Calculated properties

DFT (PBEsol) predicts that AlGa2SbAs2 (11-20) (space group P3m1, #156) (6.2 Å thick layer) has a specific surface energy of 0.64 J/m².
Measurements on Ag (Fm-3m) find a mean surface energy of 1.13 J/m² (solid-vapor). DFT (PBE) gives 4H-silver (0001) (11.7 Å thick layer) a specific surface energy of 0.76 J/m².
DFT-LDA predicts that TiNiSi-type CoMnSi (010) (3.6 Å thick layer) (remark: doubtful: it includes the strain energy of another functional's geometry) has a specific surface energy of 2.95 J/m².
DFT (PBE) gives the (010) face of titanium monosilicide (TiSi) (space group Cmmm, #65) (8.3 Å thick layer) (remark: doubtful: it includes the strain energy of another functional's geometry) a specific surface energy of 1.17 J/m².
Measurements on TiO2 (rutile, P42/mnm) find a mean surface energy of 2.2 J/m² (anhydrous surface). r2SCAN meta-GGA predicts that the (10-11) face of titanium dioxide (TiO2) (space group P3121, #152) (7.8 Å thick layer) (remark: doubtful: it includes the strain energy of another functional's geometry) has a specific surface energy of 0.30 J/m².
WC predicts that rock salt lutetium monosulfide (110) (space group Fm-3m, #225) (11.3 Å thick layer) has a specific surface energy of 1.27 J/m².
DFT (PBEsol) predicts that Cu3Au-type Ni3Pt (111) (6.3 Å thick layer) (remark: doubtful: it includes the strain energy of another functional's geometry) has a specific surface energy of 2.16 J/m².
MACE-MPA-0 (machine-learned potential) gives WC-type molybdenum mononitride (11-20) (space group P-6m2, #187) (5.7 Å thick layer) a specific surface energy of 1.95 J/m².
DFT (PBEsol) predicts that Ni2MgP (100) (space group Pnma, #62) (16.0 Å thick layer) has a specific surface energy of 1.64 J/m².
DFT-LDA predicts that ordered Mg0.25Zn0.75O (010) (space group Amm2, #38) (11.5 Å thick layer) (remark: doubtful: the cell's symmetry or starting geometry may have kept it from a lower structure) has a specific surface energy of 3.12 J/m².
DFT (PBEsol) predicts that fluorite-type cobalt disilicide (110) (7.5 Å thick layer) has a specific surface energy of 2.00 J/m².
DFT-LDA predicts that the (110) face of copper monotelluride (CuTe) (space group Fm-3m, #225) (9.5 Å thick layer) (remark: doubtful: it includes the strain energy of another functional's geometry) has a specific surface energy of 0.74 J/m².
DFT (PBEsol) predicts that hexagonal SnNi3 (0001) (4.2 Å thick layer) has a specific surface energy of 1.64 J/m².
r2SCAN meta-GGA predicts that the (100) surface of FePdSi2 (space group P21) (13.9 Å film) (remark: doubtful: it includes the strain energy of another functional's geometry) has a specific surface energy of 1.22 J/m².
PET-MAD-S 1.6 (machine-learned potential) gives the (11-20) surface of Ta2AsP (space group P-6m2) (8.3 Å film) a specific surface energy of 2.33 J/m².
WC gives the (11-20) surface of HgZnTe2 (space group R3m) (6.7 Å film) (remark: doubtful: it includes the strain energy of another functional's geometry) a specific surface energy of 0.29 J/m².
DFT (PBE) predicts that ordered NiGe0.5Si0.5 (010) (space group P21/m, #11) (5.0 Å thick layer) (remark: doubtful: it includes the strain energy of another functional's geometry) has a specific surface energy of 1.60 J/m².
DFT (PBE) gives ordered Hf0.75Zr0.25 (11-20) (space group P-6m2, #187) (9.6 Å thick layer) a specific surface energy of 1.79 J/m².
DFT (PBE) predicts that the (110) face of titanium disulfide (TiS2) (space group I-42d, #122) (7.6 Å thick layer) (remark: doubtful: the cells may differ in a second way, such as a distortion that only some of them made, so their differences needn't come from the stated change) has a specific surface energy of -0.04 J/m².
DFT (PBE) gives NiPtSi2 (100) (space group Pmn21, #31) (7.0 Å thick layer) (remark: doubtful: it includes the strain energy of another functional's geometry) a specific surface energy of 1.60 J/m².
LDA (VWN) predicts that SnLa3 (111) (space group Pm-3m, #221) (5.8 Å thick layer) (remark: doubtful: it includes the strain energy of another functional's geometry) has a specific surface energy of 0.88 J/m².
DFT (PBEsol) gives PtTiSi2 (100) (space group Pmn21, #31) (8.1 Å thick layer) a specific surface energy of 1.31 J/m².
DFT-LDA gives the (010) surface of TiNiGe2 (space group Pmn21) (11.5 Å film) (remark: doubtful: it includes the strain energy of another functional's geometry) a specific surface energy of 1.41 J/m².
DFT (PBE) gives the (10-11) face of lithium bismuthide (Li3Bi) (space group P63/mmc, #194) (11.2 Å thick layer) a specific surface energy of 0.61 J/m².